[r²SCAN] Ba5Se3STe in Cm, no. 8: volume = 37.4 Å³ per atom
[r²SCAN] Al5Se8 in F-43m, no. 216: volume = 21.9 Å³ per atom
[GGA-PBEsol] NaAg3ZrSe4 in P-43m: volume = 26.8 Å³ per atom
[r²SCAN] In2GaP2As in Cm, no. 8: volume = 24.6 Å³ per atom
[mBEEF] Hf2C in P-3m1, no. 164: volume = 16.1 Å³ per atom
[r²SCAN] Y2Sc4AlIn3N10 in C2: volume = 12.2 Å³ per atom
[r²SCAN] ScAgTe2 in P-42_1m, no. 113: volume = 26.9 Å³ per atom
[GGA-PBEsol] NaAgBi2W4O16 in Cm, no. 8: volume = 13.2 Å³ per atom
[PET-OMat-S (machine-learned potential)] CoCu2 in P2/m, no. 10: volume = 11.5 Å³ per atom
[GGA-PBEsol] Co3IrGa4 in Pmmm, no. 47: volume = 12.1 Å³ per atom
[GGA-PBEsol] CsK2Li3Se3O12 in Imm2, no. 44 (remark: doubtful: the cell's symmetry or starting geometry may have kept it from a lower structure): volume = 18.9 Å³ per atom
[rev-vdW-DF2] Zr2TiPtS8 in P2/m, no. 10: volume = 20.6 Å³ per atom
[MEAM (force field)] Mn3Fe9CoNi2 in Cm: volume = 11.7 Å³ per atom
[LDA] Ti2CSn in C2/m: volume = 14.4 Å³ per atom
[GGA-PBEsol] La2OsRhSi4 in Pm, no. 6: volume = 18.6 Å³ per atom
[r2SCAN+rVV10+SOC] Zn4TeSe3 in I4mm, no. 107: volume = 23.8 Å³ per atom